First-principles data

1. SiO1.53N0.313 glass: r²SCAN+rVV10 (remark: a learned potential made the glass; the cells have voids) density d 2.41 g/cm^3
2. amorphous Pb50Zr50 oxide: r²SCAN+rVV10 (remark: a learned potential made the glass) density d 6.82 g/cm^3
3. 58Nb2O5–42La2O3 glass (mol%): r²SCAN+rVV10 (remark: a learned potential made the glass) volumetric mass density 5.262 g/cm^3, modulus of elasticity 66.804 GPa, mean coordination of the cations 6.411, mean bond length 2.234 Å, ΔE_f -3.267 eV per atom
4. Ge13Se51Te36 glass: r²SCAN+rVV10 (remark: a learned potential made the glass) harmonic specific heat at 100 K 0.196 J/(g K), harmonic specific heat at 150 K 0.225 J/(g K), harmonic specific heat at 200 K 0.239 J/(g K), harmonic specific heat at 250 K 0.246 J/(g K), harmonic specific heat at room temperature 0.250 J/(g K), harmonic specific heat at 400 K 0.255 J/(g K)
5. SiO1.854N0.098 glass: r²SCAN+rVV10 (remark: a learned potential made the glass; the cells have voids; this method failed its lab check; its conductivities tend to be low) Allen-Feldman thermal conductivity at room temperature 0.957 W/m·K, α(300 K) 0.575 mm²/s
6. Ge32Sb15Te53 glass: r²SCAN+rVV10 (remark: a learned potential made the glass) volumetric mass density 5.641 g/cm^3, modulus of elasticity 25.245 GPa, average atomic coordination 2.876, mean bond length 2.783 Å, ΔE_f 0.045 eV per atom
7. Ge35Te65 glass: r²SCAN+rVV10 (remark: a learned potential made the glass) harmonic specific heat at 500 K 0.228 J/(g K), harmonic specific heat at 600 K 0.228 J/(g K)
8. amorphous Al75Si25 oxynitride with 50% N: r²SCAN+rVV10 (remark: a learned potential made the glass; this method failed its lab check; its conductivities tend to be low) Allen–Feldman κ at 600 K 1.81 W/m·K
9. 53HfO2–47MgO glass (mol%): DFT-r2SCAN (remark: a learned potential made the glass) low-frequency dielectric constant 16.427
10. Ti33.33O66.67 glass, H_{i} center, mean value for the sites sampled: DFT-HSE06 (remark: this method missed its lab check; a learned potential made the glass; only 5 of 12 sites gave a value) vertical (Franck–Condon) 0 → +1 transition level above the VBM 2.41 eV, E_C − E_t, vertical transition 0 → +1 1.82 eV
11. amorphous As40Ge25Se35: r²SCAN+rVV10 (remark: a learned potential made the glass; this method failed its lab check; its conductivities tend to be low) Allen-Feldman thermal conductivity at room temperature 0.175 W/m·K, α(300 K) 0.122 mm²/s
12. Zn20Sn20O60 glass, Ga_{Zn} center, mean value for the sites sampled: DFT-HSE06 (remark: this method failed its lab check; a learned potential made the glass; only 1 of 6 sites gave a value) E(+1/−1) - E_VBM 3.09 eV, E_CBM - E(+1/−1) -0.43 eV